compound, system, theory, remark, result
near-interfacial O_i defect in an a-Al2O3/a-SiO2 stack, "in a-SiO2, 5.6 Å from interface 1, nearest neighbours 1 O + 1 Si (q = +1) and 2 Si (q = -2)", hybrid DFT (HSE06), one site in one model; this method missed its lab check, isotropic O-17 hyperfine coupling of the atom with the most spin (charge state +1) -60.5 MHz
near-interfacial O_i defect in an a-HfO2/a-InGaZnO4 stack, "on the a-InGaZnO4 side, 4.5 Å from interface 2, bonds: 2 O at charge +2, 1 In and 2 Zn at charge -2", hybrid DFT (HSE06), one site in one model; its depth differs with its charge; this method missed its lab check, isotropic O-17 hyperfine coupling of the atom with the most spin (charge state -1) -54.4 MHz
O interstitial defect near the Al2O3–GaN(0001) interface, "0.1 Å into the amorphous Al2O3 from interface 2, the N face, (000-1), of GaN against Al2O3, bonded to 3 Al at charge 0, bonded to 3 Al at charge -2", hybrid DFT (HSE06), one site in one model; the defect moves or rebonds away from this site; its depth differs with its charge; this method missed its lab check, isotropic O-17 hyperfine coupling of the atom with the most spin (charge state -1) -49.0 MHz
interstitial O near the interface of amorphous HfO2 on amorphous InGaZn4O7, "1.6 Å into the amorphous HfO2 from interface 2, bonded to 1 O at charge +2, bonded to 1 Hf + 1 In + 2 Zn at charge -2", hybrid DFT (HSE06), one site in one model; its depth differs with its charge; this method missed its lab check, isotropic O-17 hyperfine coupling of the atom with the most spin (charge state +1) -48.2 MHz